Calculations on MgAg2GeTe4 (#121) with DFT (LDA) (remark: without LO-TO splitting) yield a highest-frequency Γ mode without LO–TO splitting of 253 1/cm. Calculations on Cu2MnZrO4 (#38) with DFT-HSE06 (remark: doubtful) yield a theoretical energy band gap of 1.42 eV. With DFT-r2SCAN, we obtain for BaIn2Te3Se (#5) a cell volume per atom of 37.0 A^3/atom. With PET-MAD-S 1.6 (machine-learned potential), we obtain for PtIn2 (Fm-3m) a formation enthalpy of -0.61 eV per atom. Calculations on CdGa4Sb4Te (#160) with SOGGA yield a formation enthalpy of -0.11 eV per atom. With DFT-r2SCAN, we obtain for Be2Zn2STe3 (P-4m2) an a of 4.027 Å, a unit-cell parameter c of 11.45 Å, a density of 5.039 g cm⁻³ and an average nearest-neighbor distance ⟨dNN⟩ of 2.438 Å. With TM, we obtain for CsYHgF6 (#149) (uniaxial [0001] strain of +1%) a uniaxial stress σ (positive in tension) of 0.097 GPa. Calculations on KBiSSe (#160) with DFT-PBEsol yield a formation enthalpy of -0.81 eV per atom. Calculations on Na5H4Cl (Immm) with SevenNet-0 (machine-learned potential) yield a bulk elastic modulus of 22 GPa. Calculations on Zr4CN3 (#47) with PET-OMAD-S (machine-learned potential) yield a polycrystalline shear modulus in the Voigt-Reuss-Hill approximation of 141.0 GPa, a Hill-averaged Young's modulus of 351.8 GPa, a Hill-averaged Poisson ratio of 0.247, a polycrystalline longitudinal sound velocity of 7.619 km/s, an aggregate shear-wave velocity VS of 4.415 km/s and a Debye temperature (elastic) of 636.9 K. With DFT-PBEsol, we obtain for Hf5Cr (#123) an aggregate shear-wave velocity VS of 1.803 km/s and a Debye temperature (elastic) of 223.1 K. With DFT-r2SCAN, we obtain for ordered Mg0.2Hg0.8Se (#82) a density of 7.031 g cm⁻³, an average nearest-neighbor distance ⟨dNN⟩ of 2.626 Å, an a of 9.699 Å, a unit-cell parameter c of 6.134 Å and a ⟨d⟩ from the Mg site to its 4 NNs of 2.580 Å. With PET-MAD-S 1.6 (machine-learned potential), we obtain for AgTeF6 (#225) (ε_biax = +1.6% in the (111) plane) an energy relative to the unstrained structure of 0.249 meV per atom and a mean in-plane stress σ∥ (positive = tensile) of 0.153 GPa. With DFT-HSE06, we obtain for Ga2AlP2As (#44) (ε_biax = +2% in the (010) plane) a theoretical energy band gap of 2.12 eV. With DFT-HSE06, we obtain for FeCd2 (Cmcm) (on the lattice of FeZn2) a theoretical energy band gap of 0.00 eV. With vdW-DF, we obtain for BaRu2BP (#107) a DOS within ~0.2 eV of EF of 0.246 states/eV per atom. With DFT-PBEsol, we obtain for FrLuS2 (#194) a theoretical min. direct gap of 2.235 eV. Calculations on Ba2La4S7O (#160) with DFT-HSE06 (remark: doubtful: it includes the strain energy of another functional's geometry) yield an excess enthalpy over a mechanical mixture of Fd-3m BaLa2O4 and Fd-3m BaLa2S4 of 29.26 meV per atom. With AM05, we obtain for YSH (#187) (ε_biax = +0.8% in the (11-20) plane) an energy relative to the unstrained structure of 1.241 meV per atom and a mean in-plane stress σ∥ (positive = tensile) of 1.721 GPa. With GFN1-xTB (tight binding), we obtain for rock-salt TiN (Fm-3m) (+1% biaxial strain in the (111) plane) a lowest optical phonon frequency at Γ (imaginary shown as negative) of 275.6 1/cm. Calculations on Sr2Ga2O5 (#12) with DFT-r2SCAN (remark: without LO-TO splitting) yield a highest-frequency Γ mode without LO–TO splitting of 657 1/cm. With DFT-PBEsol, we obtain for ScPt2Cu (#139) a Debye temperature (elastic) of 317.6 K. With DFT-r2SCAN, we obtain for Cd4PbS3Te2 (R3m) a formation enthalpy of -0.60 eV per atom. With PET-MAD-S 1.6 (machine-learned potential), we obtain for Rb2ZnGeSe4 (#121) a single-crystal elastic constant C44 of 11.85 GPa, a Hill-averaged Poisson ratio of 0.250, a polycrystalline longitudinal sound velocity of 3.124 km/s, an aggregate shear-wave velocity VS of 1.803 km/s and a Debye temperature (elastic) of 195.4 K. Calculations on ordered In0.5Al0.5P (#59) with MACE-MPA-0 (machine-learned potential) yield a formation enthalpy of -0.16 eV per atom. With HSE06+D3(BJ), we obtain for La2CCl2 (#164) (using the Gd2CCl2 cell parameters) a theoretical energy band gap of 0.67 eV. With DFT-PBEsol, we obtain for PbO2 (plumbic oxide) (#141) (ε_biax = -1.5% in the (100) plane) an energy relative to the unstrained structure of 4.588 meV per atom, a mean in-plane stress σ∥ (positive = tensile) of -3.155 GPa and a DOS within ~0.2 eV of EF of 0.420 states/eV per atom. Calculations on MgZr3 (#59) with DFT-PBEsol yield a DOS within ~0.2 eV of EF of 0.934 states/eV per atom, a polycrystalline shear modulus in the Voigt-Reuss-Hill approximation of 45.70 GPa, a Hill-averaged Young's modulus of 116.2 GPa, a Hill-averaged Poisson ratio of 0.271, a polycrystalline longitudinal sound velocity of 5.069 km/s and an aggregate shear-wave velocity VS of 2.840 km/s. With revTPSS, we obtain for YSc2InN4 (#65) (ε_biax = +1% in the (001) plane) a theoretical energy band gap of 0.81 eV. Calculations on CoSn2 (I4/mcm) (+3% uniaxial strain along [110], other dimensions held) with DFT-HSE06 yield a lowest optical phonon frequency at Γ (imaginary shown as negative) of 93.61 1/cm. Calculations on AuCuGa2O4 (#187) (pressure: 4 GPa) with DFT-PBEsol yield a theoretical energy band gap of 0.30 eV. With vdW-DF2, we obtain for IrNi2Ge4 (#166) (remark: doubtful: it includes the strain energy of another functional's geometry) a formation enthalpy of 0.10 eV per atom.